First-principles data

According to r2SCAN+U, AgNi2GaF8 [Cmmm] has a per-atom electron population of the occupied Ga(4p) states of 0.5, a Ga 4p-band center vs. VBM (occupied states) of -7.05 eV, a per-atom electron population of the occupied F(2p) states of 5.7 and a F 2p-band center vs. VBM (occupied states) of -5.51 eV.
At the r2SCAN+rVV10 level, Pt3I8 [P41212] shows a per-atom electron population of the occupied Pt(5d) states of 8.8, a Pt 5d-band center vs. VBM (occupied states) of -3.20 eV, a per-atom electron population of the occupied I(5p) states of 5.1 and an I 5p-band center vs. VBM (occupied states) of -2.79 eV.
According to r2SCAN meta-GGA, AlAgCuZr [F-43m, no. 216] has a per-atom electron population of the occupied Al(3p) states of 2.8 and an Al 3p-band center vs. EF (occupied states) of -3.35 eV.
According to r2SCAN+rVV10, C14H9ClF2O2S [P-1, no. 2] has a per-atom electron population of the occupied C(2p) states of 2.8, a C 2p-band center vs. VBM (occupied states) of -4.65 eV, a per-atom electron population of the occupied H(1s) states of 0.7, a H 1s-band center vs. VBM (occupied states) of -5.76 eV, a per-atom electron population of the occupied O(2p) states of 4.8 and an O 2p-band center vs. VBM (occupied states) of -3.25 eV.
According to r2SCAN meta-GGA, Pd7La3Ge4 [C2/m, no. 12] has a per-atom electron population of the occupied La(5d) states of 2.1, a La 5d-band center vs. EF (occupied states) of -2.72 eV, a per-atom electron population of the occupied La(4f) states of 0.2, a La 4f-band center vs. EF (occupied states) of -2.15 eV, a per-atom electron population of the occupied Pd(4d) states of 9.2 and a Pd 4d-band center vs. EF (occupied states) of -3.26 eV.
According to r2SCAN meta-GGA, CdNi4P3 [Imm2, no. 44] has a per-atom electron population of the occupied Ni(3d) states of 8.8, a Ni 3d-band center vs. EF (occupied states) of -2.72 eV, a per-atom electron population of the occupied Cd(4d) states of 10, a Cd 4d-band center vs. EF (occupied states) of -9.37 eV, a per-atom electron population of the occupied P(3p) states of 3.9 and a P 3p-band center vs. EF (occupied states) of -4.97 eV.
At the r2SCAN+U level, FeSbO2 [R-3m, no. 166] shows a per-atom electron population of the occupied O(2p) states of 5.1 and an O 2p-band center vs. EF (occupied states) of -4.61 eV.
At the r2SCAN meta-GGA level, Lu6Ni2Ga [Immm] shows a per-atom electron population of the occupied Ga(4s) states of 1.1, a Ga 4s-band center vs. EF (occupied states) of -6.44 eV, a per-atom electron population of the occupied Ga(4p) states of 2.6 and a Ga 4p-band center vs. EF (occupied states) of -2.05 eV.
According to r2SCAN meta-GGA, InLa7 [Fm-3m, no. 225] has a per-atom electron population of the occupied In(5p) states of 2.0 and an In 5p-band center vs. EF (occupied states) of -1.44 eV.
According to r2SCAN meta-GGA, Ta2S3 [P6322] has a per-atom electron population of the occupied Ta(5d) states of 4.0, a per-atom electron population of the occupied S(3p) states of 4.4 and a S 3p-band center vs. VBM (occupied states) of -5.05 eV.
According to r2SCAN meta-GGA, CoMg2Ge2 [C2/m, no. 12] has a per-atom electron population of the occupied Co(3d) states of 8.1, a Co 3d-band center vs. EF (occupied states) of -1.83 eV, a per-atom electron population of the occupied Ge(4s) states of 1.6, a Ge 4s-band center vs. EF (occupied states) of -9.02 eV, a per-atom electron population of the occupied Ge(4p) states of 3.6 and a Ge 4p-band center vs. EF (occupied states) of -3.41 eV.
According to r2SCAN+U, Tl3MoF7 [Cm] has a per-atom electron population of the occupied Tl(6s) states of 1.8, a Tl 6s-band center vs. VBM (occupied states) of -3.12 eV, a per-atom electron population of the occupied Tl(6p) states of 0.4, a Tl 6p-band center vs. VBM (occupied states) of -4.22 eV, a per-atom electron population of the occupied Mo(4d) states of 3.4 and a Mo 4d-band center vs. VBM (occupied states) of -3.79 eV.